Simulation summary

According to PET-OMat-S (machine-learned potential), CoMn3 (space group P4/nmm, No. 129) has a heat of formation of 0.02 eV per atom.